Calculated properties

formula; symmetry; case; method; remark; total magnetic moment per atom [μB/atom]
SrRuFeGe2; I-4m2; (100) surface, 8.2 Å film; r²SCAN; -; 0.50
MoCo3; Pmmn; -; optPBE-vdW; -; 0.34
Ti2NiAl3; -; (10-10) film, about 9 Å thick (on the ordered crystal's own axes), with Cu for the outermost Al; HSE; -; 0.53
Ir2NiO6; P42/mnm; (100) surface, 6.6 Å film; HSE; doubtful; 0.23
(010) Ge1 Mn1 Zr1 surface; Pnma, No. 62; 5.6 Å thin film; GGA-PBEsol; -; 0.73
(11-20) Br6 Cs1 Mn1 Y1 surface; P312, No. 149; 10.5 Å thin film; r²SCAN; -; 0.56
Co3 Pd1; I4/mmm, No. 139; -; HISS; -; 1.49
Ir5 Ni2 Pt3; Cm, No. 8; -; SOGGA; -; 0.05
(0001) Ba3 Mn1 N3 surface; P63/m, No. 176; 10.9 Å thin film; r²SCAN; doubtful; 0.14
Pt1 Se3 Te1 V1; Pm, No. 6; sheet, 2L; r²SCAN; -; 0.17
FeAuZn; P4/nmm; (100) surface, 11.8 Å film; GGA-PBEsol; -; 0.78
W4Mn; I4/m; (100) surface, 10.3 Å film; GGA-PBEsol; doubtful; 0.21
MoO2; Fm-3m; -; r2SCAN+SOC; -; 0.67
Fe2 Mn2 Ni1 Pt1; Amm2, No. 38; -; HSE; -; 2.45
(11-20) Co1 Cu1 Ni2 surface; R-3m, No. 166; 7.4 Å thin film; HSE; doubtful: the run may have ended in a false, metastable or unconverged electronic or spin state; 0.96
ScMnSi; P4/nmm; (100) surface, 3.7 Å film; r²SCAN; -; 1.04
FeRhCu2; I-4m2; -; HSE; -; 1.06
Bi1 In2 Ir1 O8; Cmmm, No. 65; -; GGA-PBEsol; not the ground state; 0.13
Co3NiSiGe; Pmn21; (100) surface, 3.7 Å film; GGA-PBEsol; -; 0.73
(11-20) Co3 Ni2 Rh1 surface; P3m1, No. 156; 6.3 Å thin film; GGA-PBEsol; -; 1.23
Ge1 Se3 Ti1; R-3, No. 148; -; LDA; -; 0.00
Hf6MnAsP; P-6; -; r²SCAN; -; 0.22
(110) Co1 Ti2 surface; I4/mmm, No. 139; 10.4 Å thin film; BEEF-vdW; -; 0.12
Ag1 Bi1 Ni6; P4/mmm, No. 123; -; SOGGA; doubtful; 0.15